a-In-Ga-O (cation ratio In:Ga = 3:1), O atom (bonded to 3 In; 3.92 Å from the defect) at interstitial H (charge +1; as a hydroxyl; nearest metals In at 2.4 Å, Ga at 2.7 Å, In at 2.7 Å, In at 2.8 Å and In at 2.9 Å) / r²SCAN (remark: not checked against measurements; a learned potential made the glass; without the cell's charged background, about 0.2 eV higher per unit of positive charge; with the core hole its sign may differ) / initial-state O 1s core-level shift (CLS) from the mean O binding energy in the defect-free film: -0.14 eV / O 1s binding energy shift in the initial-state approximation, relative to the same atom without the defect: 0.16 eV
an adlayer of atomic O on Si-terminated C49-TiSi2(021) (axes a < c < b), 1.36 nm² cell / r2SCAN+rVV10//rev-vdW-DF2 (remark: not checked against measurements; the surface itself rearranges; lies above a mixture of thinner and denser layers in rev-vdW-DF2; may be far too high, as forms that rebuild the surface were set aside) / adlayer formation energy per adsorbate at 13.3/nm², with gas-phase O$_2$ as the reference state: -3.80 eV
IrSi (space group Pnma, #62), Ir_Si–V_Si defect complex / PBEsol + transition-state theory with r2SCAN vibrations (remark: the same calculation in r2SCAN missed its lab check on diffusion in compounds; the perfect crystal would probably distort at 0 K; a lower path may exist; the crystal distorts easily, so it may depend on the cell) / base-10 logarithm of the a-axis defect diffusivity in cm²/s at 300 °C: -16.5
an O vacancy holding one H in amorphous In-Ga-Zn oxide (In:Ga:Zn = 4:1:1) / DD-PBE0 (remark: a learned potential made the glass; not checked against measurements; leaves out levels buried in the valence band; some of its traps are shallow in r2SCAN, and may ionise in a larger cell) / σ(occupied KS defect level) over sites, q = -1: 0.37 eV
wet-etch step in which liquid water breaks the Si-C bond of Si(OH)$_3$-CH$_2$SiH$_3$ (cluster model for SiC or SiCO), no further explicit waters, etchant at 1 mol/L, direct path with no adduct / ωB97M-V/SMD//B3LYP-D4 (remark: this method missed its lab check) / activation free energy at 25 °C (largest rise from the reactants or any earlier minimum): 205.9 kJ mol⁻¹ / log₁₀(k$_{TST}$/s⁻¹) per bond (pure H₂O, 25 °C): -23.3
an O vacancy with added N near the interface of amorphous HfO2 on amorphous InGa3Zn2O8, 2.5 Å into the amorphous InGa3Zn2O8 from interface 1 / TASK (remark: one site in one model; a metastable level in HSE06; includes a wider rearrangement of the stack; its depth differs with its charge; the same calculation in HSE06 missed its lab check) / +4/+3 trap level above the valence band edge of amorphous InGa$_3$Zn$_2$O$_8$: 1.49 eV
acetylacetonate detachment step Al(C5H7O2)Cl* → AlCl* + C5H7O2* on NiAl(110) (Al/Ni-terminated), acac: acetylacetonate / rev-vdW-DF2 (remark: this method missed its lab check) / barrier height from the adsorbed reactant to the transition state: 1.62 eV
EtSH adsorbed on bare cubic TaN(100), distorted, molecular adsorption, coverage 0.65 nm⁻² / r2SCAN+rVV10 (remark: this method missed its lab check; the thin slab distorts; the surface is metastable, as it has a lower form) / adsorption energy E$_{ads}$ (negative = exothermic): -1.16 eV
isolated neutral Al–Pd diatomic system, lowest state found, impact parameter b = 0, vs. E$_{cm}$ / scalar-relativistic Hartree-Fock (remark: not checked against measurements) / distance of closest approach r$_0$ at E = 1 eV: 1.786 Å / distance of closest approach r$_0$ at E = 3 eV: 1.665 Å / distance of closest approach r$_0$ at E = 10 eV: 1.465 Å / distance of closest approach r$_0$ at E = 30 eV: 1.247 Å / distance of closest approach r$_0$ at E = 100 eV: 0.998 Å / distance of closest approach r$_0$ at E = 300 eV: 0.757 Å
CH$_4$ on the Si-terminated (110) surface of Mo$_3$Si / optB88-vdW//rev-vdW-DF2 (remark: the same calculation in rev-vdW-DF2 missed its lab check on binding energies) / ΔG$_{ads}$ (harmonic approximation, 200 °C, 10 Pa): 0.61 eV / ΔG$_{ads}$ (harmonic approximation, 300 °C, 10 Pa): 0.76 eV / ΔG$_{ads}$ (harmonic approximation, 400 °C, 10 Pa): 0.90 eV
Cl atom transfer from adsorbed SiClOH to the Si-terminated (112) surface of tetragonal WSi$_2$, leaving SiOH* / harmonic transition-state theory on rev-vdW-DF2 (remark: this method missed its lab check on barriers) / log₁₀ of the forward rate constant k$_f$ (s⁻¹) at 200 °C: 9.3 / log₁₀ of the forward rate constant k$_f$ (s⁻¹) at 300 °C: 9.9 / log₁₀ of the forward rate constant k$_f$ (s⁻¹) at 400 °C: 10.3
the reaction Al(CH2CHCH2)(C2H5)2* → Al(CH2CHCH2)(C2H5)* + C2H5* on Al/Rh-terminated RhAl(110) / r2SCAN+rVV10//rev-vdW-DF2 (remark: this method puts whole depositions too far uphill; a bond is so stretched that an adsorbate may be little more than its pieces) / reaction energy E$_{rxn}$, non-interacting separate adsorbates: -0.15 eV
oxidation by aqueous H$_2$O$_2$ of the Si–Si bond in silicon modeled as a Si(SiH$_3$)$_3$–SiH$_3$ cluster, 3 extra explicit H2O, [etchant] = 1 M, multistep oxidation pathway / ωB97M-V/SMD//B3LYP-D4 (remark: this method missed its lab check) / ΔG‡ component at 25 °C from the electronic energy in vacuum: 62.2 kJ mol⁻¹ / ΔΔG‡_solv (continuum model, 25 °C): 8.0 kJ mol⁻¹ / ZPE contribution to ΔG‡ at 25 °C: 0.7 kJ mol⁻¹ / thermal enthalpy correction to ΔG‡ (excluding ZPE) at 25 °C: -3.9 kJ mol⁻¹ / entropy correction (-TΔS) to the Gibbs activation energy at 25 °C: 61.5 kJ mol⁻¹
zincite (ZnO), Cu-on-Zn substitution complexed with a H interstitial defect, charge +1, spin 1/2, about Cs symmetry, nucleus: Zn with 4 O at 1.96 to 1.98 Å, 3.37 Å from the atom with the most spin, mean of 2 alike / PBEsol on HSE06 geometries (remark: the isotropic part lacks core polarization) / isotropic part of the zinc-67 hyperfine coupling: -2.07 MHz / axial hyperfine parameter b(⁶⁷Zn) (where A∥ = a + 2b): 0.45 MHz
the gas-phase reaction Si(NMe2)3(NiPr2) → Si(NMe2)3 + NiPr2 / PBE0-D3(BJ) (remark: not checked against measurements) / bond strength as the dissociation enthalpy at T = 298 K: 369.2 kJ mol⁻¹ / reaction entropy at 298 K and 1 bar: 246 J/(mol K)
gas-phase reaction Ti(CH3)2Cp2 → Ti(CH3)2Cp + Cp / a collision-limit estimate on PBE0-D3(BJ) with Lindemann falloff (remark: not checked against measurements) / log10 of an upper bound on the rate constant in s⁻¹ at 300 °C, in 100 Pa of N$_2$: -5.4
aqueous cleavage of the In-O bond of In(OH)2(H2O)-OZn(OH)(H2O)2 (a cluster model of an oxide of In, Ga, Zn or Sn, such as IGZO or ITO) by HF2⁻, with 3 extra explicit water molecules and 1 M etchant, route where the new group first attaches to the metal / r2SCAN-D4/SMD//B3LYP-D4 (remark: this method missed its lab check; includes the metal's uptake of water; the metal may hold too few waters; forms with a further bridge, which can be much lower, were left out) / ΔG of the reactant complex vs. separated reactants (25 °C): -32.4 kJ mol⁻¹ / G(TS1) − G(separated reactants) for In–F formation at 25 °C: -10.8 kJ mol⁻¹ / free energy of intermediate 1 (bond not yet cleaved, new ligand other than water bound to the metal) at 25 °C with respect to the separated reactants: -49.5 kJ mol⁻¹ / ΔG$_{TS2}$ relative to the free reactants (In-F bond forming, T = 25 °C): -27.7 kJ mol⁻¹ / free energy of intermediate 2, with the bond unbroken and a new non-aqua ligand on the metal centre, relative to the isolated reactants at 25 °C: -61.5 kJ mol⁻¹ / ΔG(separated reactants → TS3) at 25 °C with 2 H transfers in TS3: -39.1 kJ mol⁻¹
amorphous SiO$_2$ with a methylated surface, used as a model of SiOCH, having 2.8 Si-CH$_3$ and 1.4 OH per square nanometer, reaction O-H* + HfCp2Cl2 → O-Hf(C5H5)2Cl* + HCl (HfCp2Cl2 = dichlorobis(cyclopentadienyl)hafnium), 10 Pa gas pressure, 1.45 nm² cell / transition-state theory on r2SCAN+rVV10 (remark: this method missed its lab check on sticking probabilities; one patch of a glass that a learned potential made; the slab may have a lower form) / base-10 logarithm of the per-site net rate in s⁻¹ at 150 °C, assuming no competing reactions: 0.2 / base-10 logarithm of the per-site net rate in s⁻¹ at 250 °C, assuming no competing reactions: -0.3 / base-10 logarithm of the per-site net rate in s⁻¹ at 350 °C, assuming no competing reactions: -0.7 / base-10 logarithm of the per-site net rate in s⁻¹ at 450 °C, assuming no competing reactions: -1.0
reaction Mo(CH3NCH2)(N(CH3)2)3* → Mo(N(CH3)2)3* + CH3NCH2* on Si-terminated tetragonal MoSi2(112) / optB88-vdW//rev-vdW-DF2 (remark: this method puts whole depositions too far uphill) / reaction energy E$_{rxn}$, non-interacting separate adsorbates: -1.64 eV
α-Sb$_2$Te$_3$, Cr-on-Sb substitution / r2SCAN+rVV10 with HSE06 band edges (remark: a further charge may be stable; this method missed its lab check) / only stable charge state: 0.00 e
O atom loss from gaseous TaOI to form TaI / ωB97M-V//ωB97X-D3(BJ) (remark: not checked against measurements; a ground state's spin is unsure) / bond dissociation energy D_0: 8.24 eV
gaseous Hf(NEt2)4, name: tetrakis(diethylamido)hafnium / binary-encounter-Bethe (BEB) theory on Hartree-Fock orbitals with an ωB97M-V threshold (remark: not checked against measurements; Hartree-Fock's electronic state may differ from DFT's) / Maxwellian EII rate coefficient at kT_e = 2 eV: 1.6e-15 m³/s / Maxwellian EII rate coefficient at kT_e = 3 eV: 1.1e-14 m³/s / Maxwellian EII rate coefficient at kT_e = 5 eV: 6.9e-14 m³/s / Maxwellian EII rate coefficient at kT_e = 10 eV: 3.6e-13 m³/s
an isolated pair of neutral Cl and W atoms, lowest electronic state found, classical scattering by the repulsive part of the potential, by centre-of-mass energy / scalar-relativistic LDA (remark: not checked against measurements) / diffusion cross section at 100 eV: 4.05 Å² / diffusion cross section at 300 eV: 2.54 Å² / diffusion cross section at 1000 eV: 1.36 Å² / diffusion cross section at 3000 eV: 0.703 Å²
β-Ga$_2$O$_3$, C-on-O substitution, O site (CN = 3, incl. 2 Ga_tet), net charge +4, off-site C after relaxation, interstitial-vacancy-pair-like, excl. free-carrier scattering, defect conc. 1E20/cm3 / r2SCAN + T-matrix and Boltzmann transport (remark: this method missed its lab check on dopants that give free carriers; the longest shear waves are probably too slow; rough, as a distortion around the defect is nearly unstable) / average defect scattering rate of 1 THz phonons from mass contrast alone: 0.00024 ns⁻¹